DFT results

Within scalar-relativistic PBE0, a pair of neutral Ar and Sr atoms in vacuum (lowest electronic state found, classical scattering, repulsive part of the potential, vs. center-of-mass energy) (remark: not checked against measurements) is found to have a σ<sub>MT</sub>(E = 100 eV) of 4.51 Å², a σ<sub>MT</sub>(E = 300 eV) of 2.55 Å², a σ<sub>MT</sub>(E = 1000 eV) of 1.21 Å² and a σ<sub>MT</sub>(E = 3000 eV) of 0.578 Å².
wurtzite GaN alloyed with Lu at 50% of the cation sites (0 GPa, one Ga<sub>24</sub>Lu<sub>24</sub>N<sub>48</sub> quasirandom supercell, spatially uniform +P to −P switching through P6_3/mmc) was studied in r²SCAN+rVV10, where its mean anion displacement between the two polarization states, relative to the cations equals 1.042 Å and its Z* of an anion averaged over its travel equals -3.10 e.
the gas-phase reaction BCl2(NHtBu) → BCl2 + NHtBu was studied in a collision-limit estimate on CCSD(T)//PBE0-D3(BJ) (remark: not checked against measurements), where its upper limit of log10 k∞ (k∞ in s⁻¹) at 200 °C equals -39.3, its upper limit of log10 k∞ (k∞ in s⁻¹) at 300 °C equals -28.9 and its upper limit of log10 k∞ (k∞ in s⁻¹) at 400 °C equals -21.6.
A surface Al atom (bonded to F and 4 O, and to F of the adsorbate; 1.8 Å below the adsorbate-free surface's top heavy atom) beside intact adsorbed MoF6 on Al<sub>2</sub>O<sub>3</sub> (amorphous, 7.2 surface F per nm²) (adsorbate coverage of 0.90 per nm²) was studied in HSE06 ΔSCF on r²SCAN+rVV10 geometries (remark: its lab check passed, but had no case like this; one small patch, and a learned potential made the glass; the surface is metastable, as it has a lower form; at best metastable, as a reacted form is lower), where its binding energy offset of the aluminum 2p3/2 photoemission peak from the substrate's own peak equals 0.85 eV.
Within LAK on r²SCAN geometries, an In atom (bonded to 6 O at 2.14 to 2.33 Å) in amorphous ternary oxide containing indium and zinc in a mole ratio of 2 to 1 (pristine, quenched model 1) (remark: such values missed their lab check, which had only other elements; a learned potential made the glass) is found to have a nuclear quadrupole interaction constant C_Q(¹¹⁵In) of -111 MHz.
the reaction SiC* → C* + Si* on Ru/Si-terminated CsCl-type RuSi(110) was studied in RPBE//rev-vdW-DF2 (remark: not checked against measurements), where its reaction energy for separately adsorbed reactants and products equals 0.44 eV.
Within rev-vdW-DF2, the band of the torsion of OH bonded to Ga (mixed with the bend of OH bonded to two Zn; 2 modes per cell) on amorphous InGaZnO<sub>4</sub> surface carrying 6.9 × 10¹⁴ OH/cm² (cell covering 1.2 square nanometres) (remark: such values missed their lab check in r2SCAN+rVV10; one small patch, and a learned potential made the glass) is found to have an intensity-weighted average harmonic wavenumber of 485 cm-1.
A C atom (in C4H8O; bonded to H, O and C, and to C of the surface) of reacted butanal (turned into C5H11O (with CH3 from the slab, on Si)) on amorphous SiO<sub>2</sub> with a surface Si-CH<sub>3</sub> density of 4.1 nm⁻² (adsorbate coverage of 0.69 per nm²) was studied in PBEsol ΔSCF on r²SCAN+rVV10 geometries (remark: its lab check passed, but had no case like this; one small patch, and a learned potential made the glass; other products may be lower), where its C 1s binding energy (referenced to the vacuum level of the adsorbate-free surface, calibrated to one measured line) equals 291.02 eV.